First-principles data

At the r2SCAN level, LiPt3Sn2 intermetallic (space group P6/mmm) shows a crystallographic density Dx of 11.58 g/cm3, a signed distance to the hull of all other phases (positive above) of 123 meV per atom, a cohesion energy of 4.72 eV atom⁻¹ and a DOS(EF) of 0.25 per eV per atom.

According to r2SCAN, LuPt2Al2 intermetallic (space group I4/mmm) has an average volume per atom of 17.9 Å³/atom.

At the r2SCAN level, LiLaSn intermetallic (space group P6_3mc) shows a crystallographic density Dx of 5.40 g/cm3, a signed distance to the hull of all other phases (positive above) of -56 meV per atom, a cohesion energy of 3.71 eV atom⁻¹ and a DOS(EF) of 0.12 per eV per atom.

At the HSE06 level, NaOH·H2O (space group Cc) shows a calculated smallest valence-to-conduction band separation at the same k-point of 6.02 eV.